| crystal | case | functional | remark | result |
|---|---|---|---|---|
| amorphous In-Ga-Zn-O (In:Ga:Zn = 1:1:4) | O atom (bonded to 2 In and 2 Zn; 3.37 Å from the defect) at an O vacancy (charge 0; the missing O was bonded to 1 In and 3 Zn; nearest metals Zn at 1.5 Å, Zn at 1.7 Å, In at 1.9 Å, Zn at 2.5 Å and Zn at 3.6 Å) | r²SCAN | such values missed their lab check; a learned potential made the glass | nuclear quadrupole coupling constant C_Q of ¹⁷O 1.81 MHz; EFG asymmetry parameter η 0.85 |
| amorphous In-Ga-Zn-O (In:Ga:Zn = 1:4:1) | O atom (bonded to 3 Ga; 2.73 Å from the defect) at an O vacancy holding one H (charge +1; as H on metal; the missing O was bonded to 1 In and 2 Ga; nearest metals Ga at 1.7 Å, Ga at 1.9 Å, In at 2.2 Å, Ga at 3.4 Å and In at 3.4 Å) | r²SCAN | such values missed their lab check; a learned potential made the glass | nuclear quadrupole coupling constant C_Q of ¹⁷O 5.99 MHz; EFG asymmetry parameter η 0.39 |
| amorphous InGaZnO4 generated with a cooling rate of 270 K/ps | O atom (bonded to 2 Ga and 1 Zn at 1.84 to 1.91 Å), melt-quench model no. 3, without defects | r²SCAN | such values missed their lab check; a learned potential made the glass | nuclear quadrupole coupling constant C_Q of ¹⁷O 4.63 MHz; EFG asymmetry parameter η 0.16 |
| amorphous In-Ga-Zn-O (In:Ga:Zn = 1:3:2) | O atom (bonded to 2 In and 1 Ga at 1.90 to 2.22 Å), melt-quench model no. 2, without defects | HSE06 on r2SCAN geometries | such values missed their lab check; a learned potential made the glass | nuclear quadrupole coupling constant C_Q of ¹⁷O 5.41 MHz |
| amorphous In-Ga-Zn-O (In:Ga:Zn = 5:1:6) | O atom (bonded to 2 In, 1 Ga and 1 Zn; 2.64 Å from the defect) at an O vacancy holding one H (charge -1; as H on metal; the missing O was bonded to 1 In, 1 Ga and 2 Zn; nearest metals Zn at 2.0 Å, In at 2.1 Å, Zn at 2.3 Å, Ga at 2.4 Å and Zn at 2.9 Å) | HSE06 on r2SCAN geometries | such values missed their lab check; a learned potential made the glass; it may ionize in a larger cell; metals trap two of the electrons, and in HSE06 such forms are almost never as stable as charge +1 | nuclear quadrupole coupling constant C_Q of ¹⁷O 3.24 MHz |
| amorphous In-Ga-Zn-O (In:Ga:Zn = 3:1:1) | O atom (bonded to 2 In and 2 Zn; 3.45 Å from the defect) at interstitial H (charge -1; as a hydroxyl; nearest metals In at 2.5 Å, In at 2.6 Å, In at 2.7 Å, Zn at 2.8 Å and In at 2.8 Å) | r²SCAN | such values missed their lab check; a learned potential made the glass; metals trap two of the electrons, and in HSE06 such forms are almost never as stable as charge +1; includes a lasting rearrangement of the glass | nuclear quadrupole coupling constant C_Q of ¹⁷O 2.95 MHz; EFG asymmetry parameter η 0.68 |
| amorphous In-Ga-Zn-O (In:Ga:Zn = 2:1:1) | O atom (bonded to 3 In and 1 Zn; to 3 In without the defect; 3.37 Å from the defect) at interstitial H (charge -1; as a hydroxyl; nearest metals In at 2.5 Å, In at 2.7 Å, Zn at 2.7 Å, In at 2.8 Å and Ga at 3.0 Å) | LAK on r2SCAN geometries | such values missed their lab check; a learned potential made the glass; metals trap two of the electrons, and in HSE06 such forms are almost never as stable as charge +1; includes a lasting rearrangement of the glass | nuclear quadrupole coupling constant C_Q of ¹⁷O -2.37 MHz |
| amorphous In-Ga-Zn-O (In:Ga:Zn = 4:2:3) | O atom (bonded to 3 In; 3.08 Å from the defect) at interstitial H (charge +1; as a hydroxyl; nearest metals Zn at 2.3 Å, In at 2.6 Å, In at 2.6 Å, Zn at 2.6 Å and In at 3.0 Å) | HSE06 on r2SCAN geometries | such values missed their lab check; a learned potential made the glass; the structure isn't a minimum in HSE06; includes a lasting rearrangement of the glass | nuclear quadrupole coupling constant C_Q of ¹⁷O 5.00 MHz |
| amorphous In-Ga-Zn-O (In:Ga:Zn = 1:1:2) | O atom (of a hydroxyl; neighbours Zn at 2.03 Å (which has 4 O), Zn at 2.17 Å (3 O), In at 2.22 Å (6 O); H at 0.971 Å; 0.97 Å from the defect) at interstitial H (charge -1; as a hydroxyl; nearest metals Zn at 2.3 Å, Zn at 2.4 Å, In at 2.5 Å, Zn at 2.8 Å and Zn at 3.1 Å) | r²SCAN | such values missed their lab check; a learned potential made the glass; metals trap two of the electrons, and in HSE06 such forms are almost never as stable as charge +1 | nuclear quadrupole coupling constant C_Q of ¹⁷O -5.83 MHz; EFG asymmetry parameter η 0.43 |
| non-crystalline In-Zn oxide of metal composition In:Zn = 1:2 | O atom (bonded to 2 In and 2 Zn; 3.24 Å from the defect) at interstitial H (charge -1; as a hydroxyl; nearest metals Zn at 2.4 Å, In at 2.4 Å, In at 2.8 Å, Zn at 3.0 Å and In at 3.0 Å) | HSE06 on r2SCAN geometries | such values missed their lab check; a learned potential made the glass; it may ionize in a larger cell; metals trap two of the electrons, and in HSE06 such forms are almost never as stable as charge +1 | nuclear quadrupole coupling constant C_Q of ¹⁷O 2.19 MHz |
| amorphous In2O3 | O atom (neighbours In at 2.04 Å (which has 5 O), In at 2.09 Å (6 O), In at 2.20 Å (6 O); 2.33 Å from the defect) at interstitial H (charge -1; as H on metal; nearest metals In at 1.8 Å, In at 2.3 Å, In at 2.5 Å, In at 2.5 Å and In at 3.2 Å) | LAK on r2SCAN geometries | such values missed their lab check; a learned potential made the glass; usually not the lowest form at this charge | nuclear quadrupole coupling constant C_Q of ¹⁷O 4.14 MHz; EFG asymmetry parameter η 0.28 |
| non-crystalline In-Ga oxide of metal composition In:Ga = 3:1 | O atom (bonded to 4 In; to 3 In without the defect; 3.98 Å from the defect) at an O vacancy (charge +2; the missing O was bonded to 4 In; nearest metals In at 2.0 Å, In at 2.2 Å, In at 2.3 Å, In at 3.0 Å and Ga at 3.2 Å) | LAK on r2SCAN geometries | such values missed their lab check; a learned potential made the glass | nuclear quadrupole coupling constant C_Q of ¹⁷O 3.43 MHz |
| amorphous In-Ga-Zn oxide (In:Ga:Zn = 2:2:1) | O atom (bonded to 1 In, 1 Ga and 1 Zn at 1.82 to 2.16 Å), defect-free, quenched sample 1 | r2SCAN with semicore states | such values missed their lab check; a learned potential made the glass | nuclear quadrupole coupling constant C_Q of ¹⁷O 4.37 MHz |
| non-crystalline In-Zn oxide of metal composition In:Zn = 1:3 | O atom (bonded to 2 In and 2 Zn; 3.07 Å from the defect) at an O vacancy (charge +2; the missing O was bonded to 2 In and 2 Zn; nearest metals In at 2.1 Å, Zn at 2.6 Å, Zn at 2.6 Å, In at 2.7 Å and Zn at 3.2 Å) | r²SCAN | such values missed their lab check; a learned potential made the glass; includes a lasting rearrangement of the glass | nuclear quadrupole coupling constant C_Q of ¹⁷O 1.07 MHz; EFG asymmetry parameter η 0.16 |
| amorphous In-Ga-Zn-O (In:Ga:Zn = 2:1:2) | O atom (bonded to 2 In, 1 Ga and 1 Zn; 2.67 Å from the defect) at an O vacancy holding one H (charge -1; as H on metal; the missing O was bonded to 2 Ga and 1 Zn; nearest metals Zn at 1.7 Å, Ga at 1.8 Å, Ga at 2.6 Å, Zn at 2.9 Å and In at 3.2 Å) | r²SCAN | such values missed their lab check; a learned potential made the glass; it may ionize in a larger cell; metals trap two of the electrons, and in HSE06 such forms are almost never as stable as charge +1; includes a lasting rearrangement of the glass | nuclear quadrupole coupling constant C_Q of ¹⁷O 2.53 MHz; EFG asymmetry parameter η 0.85 |
| amorphous In-Ga-Zn-O (In:Ga:Zn = 3:1:2) | O atom (bonded to 1 In, 1 Ga and 2 Zn; 2.99 Å from the defect) at interstitial H (charge +1; as a hydroxyl; nearest metals Zn at 2.3 Å, Ga at 2.4 Å, Zn at 2.7 Å, In at 2.8 Å and Ga at 2.9 Å) | r²SCAN | such values missed their lab check; a learned potential made the glass | nuclear quadrupole coupling constant C_Q of ¹⁷O -2.07 MHz; EFG asymmetry parameter η 0.64 |
| non-crystalline In-Ga oxide of metal composition In:Ga = 1:1 | O atom (bonded to 2 In and 2 Ga; 2.91 Å from the defect) at interstitial H (charge -1; as a hydroxyl; nearest metals Ga at 2.4 Å, Ga at 2.4 Å, Ga at 2.6 Å, In at 2.9 Å and In at 3.1 Å) | r²SCAN | such values missed their lab check; a learned potential made the glass; it may ionize in a larger cell; metals trap two of the electrons, and in HSE06 such forms are almost never as stable as charge +1; includes a lasting rearrangement of the glass | nuclear quadrupole coupling constant C_Q of ¹⁷O 2.85 MHz; EFG asymmetry parameter η 0.17 |
| non-crystalline In-Zn oxide of metal composition In:Zn = 1:1 | O atom (bonded to 4 Zn; 3.34 Å from the defect) at an O vacancy (charge 0; the missing O was bonded to 1 In and 3 Zn; nearest metals In at 1.5 Å, Zn at 1.7 Å, Zn at 2.4 Å, Zn at 2.4 Å and In at 3.4 Å) | LAK on r2SCAN geometries | such values missed their lab check; a learned potential made the glass | nuclear quadrupole coupling constant C_Q of ¹⁷O 2.49 MHz |
| amorphous In-Ga-Zn-O (In:Ga:Zn = 1:2:1) | O atom (bonded to 2 Ga and 1 Zn; to 3 Ga without the defect; 3.90 Å from the defect) at an O vacancy holding one H (charge -1; as H on metal; the missing O was bonded to 3 Ga; nearest metals Ga at 1.4 Å, Zn at 2.0 Å, Ga at 2.3 Å, Zn at 3.0 Å and Ga at 3.2 Å) | r²SCAN | such values missed their lab check; a learned potential made the glass; metals trap two of the electrons, and in HSE06 such forms are almost never as stable as charge +1 | nuclear quadrupole coupling constant C_Q of ¹⁷O 4.42 MHz; EFG asymmetry parameter η 0.64 |
| amorphous In-Ga-Zn-O (In:Ga:Zn = 4:1:1) | O atom (bonded to 4 In; 2.88 Å from the defect) at an O vacancy holding one H (charge +1; as H on metal; the missing O was bonded to 3 In and 1 Zn; nearest metals Zn at 1.9 Å, In at 2.1 Å, In at 2.2 Å, In at 2.4 Å and In at 3.6 Å) | HSE06 on r2SCAN geometries | such values missed their lab check; a learned potential made the glass | nuclear quadrupole coupling constant C_Q of ¹⁷O 1.39 MHz |
| amorphous In-Ga-Zn-O (In:Ga:Zn = 5:1:3) | O atom (bonded to 1 In and 2 Ga; 2.98 Å from the defect) at an O vacancy holding one H (charge +1; as H on metal; the missing O was bonded to 2 In, 1 Ga and 1 Zn; nearest metals In at 2.0 Å, In at 2.2 Å, Zn at 2.5 Å, Ga at 2.8 Å and Zn at 3.6 Å) | LAK on r2SCAN geometries | such values missed their lab check; a learned potential made the glass; the structure isn't a minimum in HSE06 | nuclear quadrupole coupling constant C_Q of ¹⁷O 4.89 MHz |
| non-crystalline Ga-Zn oxide of metal composition Ga:Zn = 5:1 | O atom (bonded to 2 Ga and 1 Zn; 3.67 Å from the defect) at an O vacancy holding one H (charge -1; as H on metal; the missing O was bonded to 3 Ga; nearest metals Ga at 1.3 Å, Ga at 2.0 Å, Ga at 2.4 Å, Ga at 3.0 Å and Ga at 3.5 Å) | r²SCAN | such values missed their lab check; a learned potential made the glass; metals trap two of the electrons, and in HSE06 such forms are almost never as stable as charge +1 | nuclear quadrupole coupling constant C_Q of ¹⁷O 5.00 MHz; EFG asymmetry parameter η 0.14 |
| amorphous In-Zn oxide (In:Zn = 5:1) | O atom (bonded to 3 In and 1 Zn; 3.17 Å from the defect) at an O vacancy holding one H (charge +1; as H on metal; the missing O was bonded to 3 In; nearest metals In at 2.1 Å, In at 2.3 Å, In at 2.5 Å, In at 3.1 Å and In at 3.2 Å) | LAK on r2SCAN geometries | such values missed their lab check; a learned potential made the glass | nuclear quadrupole coupling constant C_Q of ¹⁷O 1.33 MHz |
| amorphous Ga2O3 (a-Ga2O3) | O atom (bonded to 3 Ga; 3.75 Å from the defect) at an O vacancy (charge +2; the missing O was bonded to 3 Ga; nearest metals Ga at 1.9 Å, Ga at 2.1 Å, Ga at 2.3 Å, Ga at 3.0 Å and Ga at 3.1 Å) | LAK on r2SCAN geometries | such values missed their lab check; a learned potential made the glass; includes a lasting rearrangement of the glass | nuclear quadrupole coupling constant C_Q of ¹⁷O 4.92 MHz |
| amorphous In-Ga-Zn oxide (In:Ga:Zn = 3:2:1) | O atom (bonded to 1 In and 2 Ga; 2.59 Å from the defect) at an O vacancy holding one H (charge -1; as H on metal; the missing O was bonded to 3 In and 1 Ga; nearest metals Ga at 2.0 Å, In at 2.3 Å, In at 2.3 Å, In at 2.8 Å and Zn at 3.5 Å) | r²SCAN | such values missed their lab check; a learned potential made the glass; it may ionize in a larger cell; metals trap two of the electrons, and in HSE06 such forms are almost never as stable as charge +1; includes a lasting rearrangement of the glass; the sign means little, as η is near 1 | nuclear quadrupole coupling constant C_Q of ¹⁷O -4.48 MHz; EFG asymmetry parameter η 0.97 |
| non-crystalline Ga-Zn oxide of metal composition Ga:Zn = 2:1 | O atom (bonded to 2 Ga and 1 Zn; 3.00 Å from the defect) at interstitial H (charge -1; as a hydroxyl; nearest metals Ga at 2.5 Å, Ga at 2.5 Å, Zn at 2.6 Å, Zn at 2.7 Å and Ga at 3.1 Å) | LAK on r2SCAN geometries | such values missed their lab check; a learned potential made the glass; metals trap two of the electrons, and in HSE06 such forms are almost never as stable as charge +1; includes a lasting rearrangement of the glass | nuclear quadrupole coupling constant C_Q of ¹⁷O 4.64 MHz |